Computed values

The (10-10) surface of Ta3Nb3Pt2 in R32 (6.3 Å film) was studied in r²SCAN, where its electronic DOS in a window of about ±0.2 eV centered on the Fermi energy equals 0.993 states/eV per atom.
As$_\text{Te}$ (site 5 of 6) in MgZn$_{5}$Te$_{6}$ in P3m1, trigonal (1 of 18 replaced) was studied in r²SCAN, where its substitution energy E$_{sub}$ equals 1.4 eV.
Within HSE06, neutral Sn$_\text{Zn}$ in a sheet of SnZnSeTe (supercell size: 36 atoms) (remark: doubtful) is found to have a VBM depth below vacuum of 5.7 eV.
Within HSE06, neutral P$_\text{In}$ (site 2 of 4) in ordered In$_{0.8}$Al$_{0.2}$P$_{0.2}$Sb$_{0.8}$ in R3m, rhombohedral (30-atom supercell, elemental reference states) (remark: doubtful: it includes the strain energy of another functional's geometry) is found to have a formation energy of 2.7 eV.
Within r²SCAN, a neutral Rh vacancy (4-fold site) in Sr2Rh3AgSb4 in P-4m2 (30-atom cell) is found to have an average outward displacement of the defect's nearest neighbors of 0.184 Å and a greatest distance moved by any host atom of 0.203 Å.
Within r²SCAN, neutral Li$_\text{i}$ in TlGeVCl$_{6}$ in P312, trigonal (supercell size: 27 atoms) is found to have a calculated width of the largest electronic gap close to E$_{F}$ of 1.824 eV and a calculated energy separation between the highest filled and lowest empty states of 0.000 eV.
A neutral H interstitial in CdSnSe2 in P-1 (24-atom cell, from the pure elements) was studied in SCAN+rVV10 (remark: doubtful: it includes the strain energy of another functional's geometry), where its formation energy equals 1.4 eV.
Within SevenNet-l3i5 (machine-learned potential), Au$_{4}$Ag$_{3}$CdIn in Cm, monoclinic is found to have a Hill-averaged shear modulus G$_{H}$ of 7.05 GPa, a modulus of elasticity (Hill average) of 20.66 GPa, a maximum zone-centre phonon frequency ω$_{max}$ of the modelled cell of 133.9 cm⁻¹, a ΔH$_{mix}$ relative to Au$_{4}$Ag$_{3}$In$_{2}$ (C2/m) and Au$_{4}$Ag$_{3}$Cd$_{2}$ (C2/m) of -0.858 meV atom⁻¹, an isotropic Poisson ratio (VRH) of 0.466 and a longitudinal sound speed in the polycrystalline material of 2.883 km s⁻¹.
The (11-20) surface of Hf2ZnC in R-3m (4.9 Å film) was studied in PET-MAD-S 1.6 (machine-learned potential), where its surface energy per unit area equals 2.4 J/m2.
The (110) surface of VRhSb in F-43m (4.2 Å film) was studied in PBEsol+DMFT, where its largest long-lived d-shell local moment in the paramagnetic state equals 1.323 μ_B, its largest instantaneous d-shell magnetic moment equals 2.282 μ_B and its quasiparticle mass enhancement 1/Z equals 2.439.
Within PET-OMat-S (machine-learned potential), neutral V$_\text{Na}$ (site 1 of 2) in ordered Rb$_{0.5}$K$_{1.5}$NaAs in P3m1, trigonal (32-atom supercell, elemental reference states) is found to have a formation energy of 1.0 eV.
A two-dimensional (2D) nanosheet of Sn$_{2}$Se$_{3}$ in P-3m1, trigonal (2L) was studied in optB88-vdW (remark: doubtful), where its workfunction equals 5.5 eV.
As$_\text{Se}$ (next to 1 Ca, 4 Mg and 1 Mn) in CaMg$_{2}$MnSe$_{4}$ in Fmmm, orthorhombic (1 of 16 replaced) was studied in r²SCAN, where its net magnetic moment of the simulation cell (spin only) equals 1 μ_B and its maximum site-projected spin moment equals 4.477 μ_B.
A two-dimensional (2D) nanosheet of ZrPt$_{2}$Se$_{5}$Te in Cm, monoclinic (1L) was studied in optB88-vdW (remark: doubtful), where its conduction band minimum below the vacuum level equals 4.5 eV.
Within r²SCAN, WMoIrAg in Pmm2, orthorhombic is found to have an E$_{form}$ of 0.2 eV atom⁻¹.
Ti$_{2}$FeIr in P4/mmm, tetragonal was studied in r²SCAN, where its electronic DOS in a window of about ±0.4 eV centered on the Fermi energy equals 0.571 states/eV per atom, its spin polarization P close to the Fermi level equals 28.73 % and its maximum site-projected spin moment equals 1.764 μ_B.
Ge$_\text{P}$ in NaHgPO$_{4}$ in Cmcm, orthorhombic (1 of 4 replaced) was studied in HSE06 (remark: doubtful: it includes the strain energy of another functional's geometry), where its substitution energy E$_{sub}$ equals 6.0 eV.
Within BEEF-vdW, a (1 0 0) slab of Mg$_{2}$Rh$_{2}$Zn in P4/mbm, tetragonal (12.9 Å thick layer) (remark: doubtful: it includes the strain energy of another functional's geometry) is found to have a surface energy per unit area of 1.6 J/m2.
Within MACE-MPA-0 (machine-learned potential), Au$_\text{Mn}$ in L21 Co$_{2}$MnGa (1 of 8 replaced) is found to have a substitution energy E$_{sub}$ of 1.5 eV.
HfV$_{3}$Co$_{4}$Si$_{4}$ in Pm, monoclinic was studied in r²SCAN, where its electronic DOS in a window of about ±0.4 eV centered on the Fermi energy equals 0.679 states/eV per atom and its ΔH$_{mix}$ relative to HfCoSi (Pnma) and VCoSi (Pnma) equals 18.36 meV atom⁻¹.
SnGe$_{3}$RuP$_{4}$ in P1, triclinic was studied in MS-PBEl, where its conduction-band effective mass equals 0.23 m_0.
Within HSE06, neutral O$_\text{i}$ in Sc$_{5}$As$_{4}$Se in Immm, orthorhombic (supercell size: 30 atoms) is found to have an electronic DOS in a window of about ±0.4 eV centered on the Fermi energy of 0.112 states/eV per atom.
Hf$_{2}$TaTiO$_{8}$ in C222, orthorhombic was studied in optPBE-vdW, where its electronic DOS in a window of about ±0.4 eV centered on the Fermi energy equals 0.306 states/eV per atom, its spin polarization P close to the Fermi level equals 68.89 % and its maximum site-projected spin moment equals 0.768 μ_B.
Neutral V$_\text{B}$ in Zr$_{2}$BTe in P6$_{3}$/mmc, hexagonal (32-atom supercell, elemental reference states) was studied in r2SCAN+SOC, where its formation energy equals 2.0 eV.
A (11-20) slab of Pb$_{2}$CdSeTe$_{2}$ in P3m1, trigonal (4.4 Å thick layer) was studied in MS1 (remark: doubtful: it includes the strain energy of another functional's geometry), where its surface energy per unit area equals 0.1 J/m2.
Within SCAN+rVV10, neutral V$_\text{Zr}$ in LaZrGe in P4/nmm, tetragonal (supercell size: 24 atoms) is found to have an electronic DOS in a window of about ±0.4 eV centered on the Fermi energy of 1.095 states/eV per atom.
Within LDA, a (0 0 1) slab of ScIrAl$_{2}$ in Cmcm, orthorhombic (10.5 Å thick layer) is found to have an electronic DOS in a window of about ±0.2 eV centered on the Fermi energy of 0.521 states/eV per atom.
The (110) surface of Nb5S2 in I4/mmm (11.8 Å film) was studied in r2SCAN+rVV10, where its surface energy per unit area equals 1.9 J/m2.
Within r2SCAN+rVV10, Co substituting for Fe (next to 8 Fe) in Fe3Ir in Fm-3m (1 in 24) is found to have an electronic DOS in a window of about ±0.4 eV centered on the Fermi energy of 0.397 states/eV per atom, a spin polarization P close to the Fermi level of -24.50 %, a net magnetic moment of the simulation cell (spin only) of 76.01 μ_B and a maximum site-projected spin moment of 3.110 μ_B.
Within HSE06, a (1 1 0) slab of Sc$_{5}$Pd$_{4}$Al in P4/mmm, tetragonal (9.3 Å thick layer) is found to have a calculated energy gap of 0.0 eV.
A (1 1 0) slab of CaPb in P4/mmm, tetragonal (5.0 Å thick layer) was studied in HSE06, where its electronic DOS in a window of about ±0.2 eV centered on the Fermi energy equals 0.450 states/eV per atom.
Within optB86b-vdW, Y$_\text{Sn}$ in Ti$_{2}$Sn in P6$_{3}$/mmc, hexagonal (1 of 12 replaced) (remark: doubtful: it includes the strain energy of another functional's geometry) is found to have a substitution energy E$_{sub}$ of 2.7 eV.